First-principles data

With DFT (r2SCAN), we obtain for an O atom (bonded to 3 Ga; 2.99 Å from the defect) at an O vacancy holding two H (charge +2; as one H on metal and a hydroxyl; the missing O was bonded to 3 Ga; nearest metals Ga at 1.8 Å, Ga at 2.4 Å, Ga at 2.8 Å, Ga at 2.9 Å and Ga at 3.1 Å) in amorphous In-Ga-Zn oxide (In:Ga:Zn = 1:4:1) (remark: such values missed their lab check; a learned potential made the glass) a quadrupole coupling C_Q of ¹⁷O of 5.62 MHz and a field-gradient asymmetry η of 0.36.
With DFT (r2SCAN), we obtain for an O atom (bonded to 4 Zn; 3.86 Å from the defect) at interstitial H (charge -1; as a hydroxyl; nearest metals Zn at 2.4 Å, Ga at 2.5 Å, Zn at 2.5 Å, Zn at 2.5 Å and Ga at 3.0 Å) in non-crystalline Ga-Zn oxide of metal composition Ga:Zn = 1:2 (remark: such values missed their lab check; a learned potential made the glass; metals trap two of the electrons, and in HSE06 such forms are almost never as stable as charge +1) a quadrupole coupling C_Q of ¹⁷O of -1.75 MHz and a field-gradient asymmetry η of 0.69.
Calculations on an O atom (bonded to 3 In and 1 Zn; 3.39 Å from the defect) at an O vacancy holding one H (charge -1; as H on metal; the missing O was bonded to 3 In and 1 Zn; nearest metals In at 1.9 Å, In at 2.2 Å, In at 2.2 Å, In at 2.4 Å and Zn at 2.9 Å) in amorphous In-Ga-Zn oxide (In:Ga:Zn = 4:2:3) with HSE06 on r²SCAN geometries (remark: such values missed their lab check; a learned potential made the glass; it may ionize in a larger cell; metals trap two of the electrons, and in HSE06 such forms are almost never as stable as charge +1) yield a quadrupole coupling C_Q of ¹⁷O of 0.79 MHz.
With HSE06 on r²SCAN geometries, we obtain for an O atom (bonded to 3 Ga; 2.44 Å from the defect) at an O vacancy holding two H (charge +2; as one H on metal and a hydroxyl; the missing O was bonded to 4 Ga; nearest metals Ga at 1.8 Å, Ga at 2.0 Å, Ga at 2.2 Å, Ga at 2.2 Å and Ga at 3.3 Å) in amorphous In-Ga oxide (In:Ga = 1:2) (remark: such values missed their lab check; a learned potential made the glass) a quadrupole coupling C_Q of ¹⁷O of 5.59 MHz.
With DFT (r2SCAN), we obtain for an O atom (bonded to 3 In at 2.07 to 2.19 Å) in amorphous In-Ga-Zn oxide (In:Ga:Zn = 10:1:1) (defect-free, quenched sample 2) (remark: such values missed their lab check; a learned potential made the glass) a quadrupole coupling C_Q of ¹⁷O of 3.26 MHz and a field-gradient asymmetry η of 0.64.
Calculations on an O atom (bonded to 1 In and 3 Zn; 3.28 Å from the defect) at an O vacancy (charge +2; the missing O was bonded to 2 In and 2 Zn; nearest metals In at 2.2 Å, Zn at 2.3 Å, Zn at 2.4 Å, In at 2.6 Å and Zn at 3.4 Å) in non-crystalline In-Zn oxide of metal composition In:Zn = 1:2 with DFT (r2SCAN) (remark: such values missed their lab check; a learned potential made the glass; includes a lasting rearrangement of the glass) yield a quadrupole coupling C_Q of ¹⁷O of -2.17 MHz and a field-gradient asymmetry η of 0.44.
With HSE06 on r²SCAN geometries, we obtain for an O atom (bonded to 2 Ga and 1 Zn at 1.78 to 2.09 Å) in a-InGaZnO4 cooled at a rate of 270 × 10¹² K/s (melt-quench model no. 1, without defects) (remark: such values missed their lab check; a learned potential made the glass) a quadrupole coupling C_Q of ¹⁷O of 5.04 MHz.
Calculations on an O atom (bonded to 1 Ga and 2 Zn; 3.59 Å from the defect) at interstitial H (charge -1; as a hydroxyl; nearest metals Ga at 2.4 Å, Zn at 2.5 Å, Zn at 2.5 Å, Zn at 2.6 Å and Zn at 3.0 Å) in non-crystalline Ga-Zn oxide of metal composition Ga:Zn = 1:5 with HSE06 on r²SCAN geometries (remark: such values missed their lab check; a learned potential made the glass; it may ionize in a larger cell; metals trap two of the electrons, and in HSE06 such forms are almost never as stable as charge +1; includes a lasting rearrangement of the glass) yield a quadrupole coupling C_Q of ¹⁷O of 3.35 MHz.
Calculations on an O atom (bonded to 2 In and 2 Ga; 3.21 Å from the defect) at interstitial H (charge +1; as a hydroxyl; nearest metals In at 2.5 Å, Zn at 2.7 Å, In at 2.8 Å, Ga at 2.9 Å and In at 3.1 Å) in amorphous In-Ga-Zn oxide (In:Ga:Zn = 2:1:2) with DFT (r2SCAN) (remark: such values missed their lab check; a learned potential made the glass) yield a quadrupole coupling C_Q of ¹⁷O of 4.45 MHz and a field-gradient asymmetry η of 0.27.
Calculations on an O atom (bonded to 3 Ga; 3.35 Å from the defect) at an O vacancy holding one H (charge -1; as H on metal; the missing O was bonded to 3 Ga; nearest metals Ga at 1.7 Å, Ga at 1.8 Å, Ga at 2.5 Å, Ga at 3.0 Å and Ga at 3.7 Å) in amorphous Ga2O3 with HSE06 on r²SCAN geometries (remark: such values missed their lab check; a learned potential made the glass; metals trap two of the electrons, and in HSE06 such forms are almost never as stable as charge +1) yield a quadrupole coupling C_Q of ¹⁷O of 5.98 MHz.
With HSE06 on r²SCAN geometries, we obtain for an O atom (bonded to 1 In and 2 Zn; 2.82 Å from the defect) at an O vacancy holding one H (charge -1; as H on metal; the missing O was bonded to 1 In, 1 Ga and 2 Zn; nearest metals In at 1.7 Å, In at 2.1 Å, Zn at 2.2 Å, Ga at 2.7 Å and Zn at 3.2 Å) in amorphous indium gallium zinc oxide with an atomic ratio of In:Ga:Zn = 1:1:2 (remark: such values missed their lab check; a learned potential made the glass; metals trap two of the electrons, and in HSE06 such forms are almost never as stable as charge +1; includes a lasting rearrangement of the glass) a quadrupole coupling C_Q of ¹⁷O of 4.33 MHz.
With DFT (r2SCAN), we obtain for an O atom (bonded to 3 Ga at 1.79 to 1.91 Å) in non-crystalline Ga-Zn oxide of metal composition Ga:Zn = 5:1 (melt-quench model no. 2, without defects) (remark: such values missed their lab check; a learned potential made the glass) a quadrupole coupling C_Q of ¹⁷O of 5.15 MHz and a field-gradient asymmetry η of 0.18.
With DFT (r2SCAN), we obtain for an O atom (bonded to 2 Ga and 1 Zn; to 1 In, 2 Ga and 1 Zn without the defect; 3.70 Å from the defect) at an O vacancy holding one H (charge -1; as H on metal; the missing O was bonded to 1 In, 1 Ga and 1 Zn; nearest metals In at 2.0 Å, Zn at 2.1 Å, Ga at 2.6 Å, Ga at 3.2 Å and Zn at 3.5 Å) in amorphous In-Ga-Zn oxide (In:Ga:Zn = 1:2:1) (remark: such values missed their lab check; a learned potential made the glass; metals trap two of the electrons, and in HSE06 such forms are almost never as stable as charge +1; includes a lasting rearrangement of the glass) a quadrupole coupling C_Q of ¹⁷O of 4.46 MHz and a field-gradient asymmetry η of 0.67.
With LAK on r²SCAN geometries, we obtain for an O atom (bonded to 3 In and 1 Ga; to 2 In and 1 Ga without the defect; 3.89 Å from the defect) at an O vacancy (charge +2; the missing O was bonded to 2 In and 2 Zn; nearest metals Zn at 2.2 Å, Zn at 2.7 Å, In at 2.9 Å, Ga at 3.1 Å and Ga at 3.1 Å) in amorphous In-Ga-Zn oxide (In:Ga:Zn = 3:1:1) (remark: such values missed their lab check; a learned potential made the glass) a quadrupole coupling C_Q of ¹⁷O of 2.75 MHz.
With HSE06 on r²SCAN geometries, we obtain for an O atom (bonded to 1 In and 2 Ga at 1.86 to 2.15 Å) in non-crystalline In-Ga oxide of metal composition In:Ga = 1:5 (melt-quench model no. 1, without defects) (remark: such values missed their lab check; a learned potential made the glass) a quadrupole coupling C_Q of ¹⁷O of 6.86 MHz.
Calculations on an O atom (bonded to 2 In and 1 Ga; 3.03 Å from the defect) at an O vacancy (charge 0; the missing O was bonded to 4 In; nearest metals In at 1.7 Å, In at 2.1 Å, In at 2.2 Å, In at 2.4 Å and Ga at 3.4 Å) in amorphous indium gallium zinc oxide with an atomic ratio of In:Ga:Zn = 3:1:2 with LAK on r²SCAN geometries (remark: such values missed their lab check; a learned potential made the glass; includes a lasting rearrangement of the glass) yield a quadrupole coupling C_Q of ¹⁷O of 4.16 MHz.